DFT results

HSE06 on r2SCAN geometries gives an O atom (bonded to 3 Ga; 3.00 Å from the defect) at an O vacancy (charge +2; the missing O was bonded to 3 Ga; nearest metals Ga at 2.4 Å, Ga at 2.4 Å, Ga at 3.0 Å, Ga at 3.2 Å and Ga at 3.5 Å) in am-Ga2O3 (remark: such values missed their lab check; a learned potential made the glass; includes a lasting rearrangement of the glass) a nuclear quadrupole coupling constant C_Q of ¹⁷O of 4.87 MHz.
ωB97X-D3(BJ) predicts that gaseous ZrI4⁻ (doublet, anion of: zirconium tetraiodide) has a net Hirshfeld charge on the Zr atom of 0.19 e, a Hirshfeld charge per I atom of -0.30 e, a Hirshfeld atomic spin population of zirconium of 0.80 and a Hirshfeld atomic spin population of each I of 0.05.
transition-state theory on optB88-vdW//r2SCAN+rVV10 gives the reaction HfCp(OMe)3 → Hf(OMe)3* + C5H5* (HfCp(OMe)3 = (cyclopentadienyl)trimethoxohafnium) on bare (0001) face of cobalt (in-plane cell area 0.84 nm², pressure of the gas 10 Pa) (remark: r2SCAN+rVV10 missed its lab check on sticking probabilities; crowded by its periodic images; the product can fall back, so it assumes a further step that takes 1 s; the saddle covers only part of the step; the saddle may be that of another motion; with estimated vibrations) a log10 of the net rate per site in s⁻¹ at 150 °C, ignoring competing reactions of 4.1, a log10 of the net rate per site in s⁻¹ at 250 °C, ignoring competing reactions of 4.1, a log10 of the net rate per site in s⁻¹ at 350 °C, ignoring competing reactions of 2.2 and a log10 of the net rate per site in s⁻¹ at 450 °C, ignoring competing reactions of -0.5.
rev-vdW-DF2 predicts that the elementary step Ta(NH)Cl4* → Ta(HCl)NCl3* on the N termination of ε-TaN(10-11) (remark: this method missed its lab check; a bond is so stretched that an adsorbate may be little more than its pieces; the barrier may be too low, as DFT didn't follow the whole path; the barrier may be far too high, as the path may not begin at the reactant's lowest pose) has a barrier height from the adsorbed reactant to the transition state of 2.65 eV.
r²SCAN predicts that the recoil ejection of O from the surface of F/SiO2(101) (α-cristobalite, F coverage 4.9 nm⁻²) (kick 25° from the outward normal at a random open azimuth to the O atom, which has 2 O-Si bonds to the surface and lies 1.42 Å below the highest atom, 1.63 nm² cell at 0 K) (remark: not checked against measurements) has a ΔE for removal of neutral O to infinity (all atoms frozen) of 9.50 eV.
r²SCAN predicts that monoclinic (P21/c) Hf0.5Zr0.5O2 with Gd on 12.5% and Ti on 6.25% of cation sites and compensating vacancies on 3.12% of O sites (zero external stress, random alloy modelled by one Hf13Zr13Gd4Ti2O62 SQS) (remark: not checked against measurements) has a shortest pseudocubic lattice parameter of 5.185 Å, an intermediate edge length of the pseudocubic cell of 5.236 Å and a longest cell edge in the pseudocubic setting of 5.315 Å.
r2SCAN+rVV10 predicts that charge-compensated Mg-doped tetragonal Hf0.5Zr0.5O2 (P42/nmc) with Mg on 3.12% of cation sites and vacancies on 1.56% of O sites (film constrained in plane to the (001) net of the polar phase, biaxially strained by -3%, own lowest-energy orientation, alloy modeled by one Zr16Hf15MgO63 SQS) (remark: not checked against measurements) has a shortest pseudocubic lattice parameter of 4.887 Å, an intermediate edge length of the pseudocubic cell of 5.084 Å and a longest cell edge in the pseudocubic setting of 5.218 Å.
HSE06 predicts that the point defect Pb(Si) in Si (uncharged) has a direction-independent on-site spring constant k of lead of 12.0 eV/Å².
CCSD(T)//ωB97X-D3(BJ) gives gaseous AgBr (name: silver monobromide) (remark: not checked against measurements; includes a large, rough spin-orbit shift) an IE_ad of 9.33 eV.
HSE06 on r2SCAN geometries predicts that an O vacancy (charge +1; the missing O was bonded to 2 In and 1 Zn; nearest metals Zn at 1.9 Å, In at 2.3 Å, In at 2.5 Å, Ga at 3.1 Å and Ga at 3.8 Å) in low-density amorphous InGaZnO4 (5.24 g/cm³) (remark: not checked against measurements; a learned potential made the glass; this form is never the stable one in HSE06) has an rms width of the whole ESR spectrum from In, Ga and H hyperfine coupling of 48.1 mT, an rms EPR linewidth ΔB_rms (whole pattern, In, Ga and H hyperfine structure, top-contributing nucleus left out) of 21.7 mT and a spin participation number divided by the number of atoms in the cell (N ≈ 170) of 0.034.
rev-vdW-DF2 predicts that SiClI adsorption on Si-terminated MnP-type RhSi(011), axes ordered b < a < c has a q_ads (Bader) of 0.28 e, an adsorbate-induced work function change, one adsorbate per 1.58 nm² of -0.04 eV and a wavenumber of the stiffest harmonic adsorbate mode of 512 cm^-1.
r²SCAN gives K dissolved interstitially in a-Si:H with 10% H (in charge state +1, mean value across supercells) (remark: a learned potential made the glass) a total magnetic moment in the initial state of migration of 0 Bohr magnetons, a NN distance of K (initial state, IS, of the migration path) of 2.45 Å and a strain energy of the glass in the initial state of migration of -0.22 eV.
ωB97X-D3(BJ) predicts that the transition state of the gas-phase reaction Si(CH3)3(NHSi(CH3)3) + SiH3NHSiH3 → Si(CH3)3(N(SiH3)2) + Si(CH3)3(NH2) (singlet path; second reactant: a molecular model of an imide bridge; surface modeled: silicon nitride) has an imaginary-mode wavenumber (magnitude) of 174 cm^-1 and a Hirshfeld group charge Q of the atoms originating from the first reactant of 0.37 e.
rev-vdW-DF2 gives the reaction SiF2I* → SiFI* + F* on Ru/Si-terminated CsCl-type RuSi(110) (remark: this method missed its lab check) a barrier height from the adsorbed reactant to the transition state of 1.21 eV.
rev-vdW-DF2 predicts that the reaction cyclo[C(CH2)CCCHCH]* → CH2C(C)CHCHC* on Sc/Si-terminated ScSi(010) (axes c < a < b) (remark: this method missed its lab check) has a barrier height from the adsorbed reactant to the transition state of 1.07 eV.
r2SCAN+rVV10 gives one NH3 molecule in amorphous H12Si108 (a-Si:H, 10 at.% H) (at one cell's bottleneck, in a ring of 17 Si atoms, centred 0.81 Å from the nearest atom of the undisturbed glass, closest contact H to H 1.64 Å, at the transition state) (remark: a learned potential made the glass; for the intact gas, which may also react with the glass) a 7th highest harmonic normal-mode frequency of the gas species with the glass network fixed of 780 cm^-1, a 8th highest harmonic normal-mode frequency of the gas species with the glass network fixed of 700 cm^-1, a 9th highest harmonic normal-mode frequency of the gas species with the glass network fixed of 460 cm^-1, a 10th highest harmonic normal-mode frequency of the gas species with the glass network fixed of 290 cm^-1 and a 11th highest harmonic normal-mode frequency of the gas species with the glass network fixed of 180 cm^-1.